With r2SCAN, we obtain for Rb2Au2Se3S (Amm2) (remark: doubtful) a hole effective mass (harmonic mean over directions) of 3.923 m_0.